| compound | case | theory | remark | result |
|---|---|---|---|---|
| bare Ir(100) following hydrogen adsorption, 6.8 × 10¹⁴ cm⁻² H added | reaction H(g) → H(surface), 1.18 nm² cell | rev-vdW-DF2//r²SCAN+rVV10 | r2SCAN+rVV10 missed its lab check | average reaction energy from zero to this coverage -3.08 eV |
| 5-layer stack of MoS2 in AbA BcB CbC AcA CbC stacking | sites lettered from the bottom, anions in capitals | r²SCAN+rVV10 | - | lattice constant (fixed at the monolayer value) 3.171 Å |
| second transition state in the aqueous oxidation of the Ge-Ge bond of GeF3-GeH3 (a cluster model of germanium) by HO2⁻ | 3 further explicit waters, etchant at 1 mol/L, multistep oxidation; at this point: Ge-O forms | B3LYP-D4/C-PCM | - | length of the Ge–Ge bond to the leaving group 2.447 Å; modulus of the imaginary frequency ω_i 56 cm-1; r(Ge–O, forming) 2.808 Å; angle between the forming bond and the leaving-group bond 77 ° |
| an intermediate of the gas-phase ligand exchange Rh(C2H4)2Cp + AlCl3 → Rh(C2H4)2Cl + AlCpCl2 | singlet, with both the old and the new bonds | ωB97X-D3(BJ) | - | interatomic distance R(Rh-C) for the bond cleaved during the reaction 2.39 Å; rhodium-carbon bond order from Mayer analysis for the bond that the reaction breaks 0.60; interatomic distance R(Al-Cl) for the bond cleaved during the reaction 2.20 Å; aluminum-chlorine bond order from Mayer analysis for the bond that the reaction breaks 0.75; Rh–Cl separation for the bond created by the reaction 2.42 Å; Mayer bond order of the Rh–Cl bond formed in the reaction 0.48 |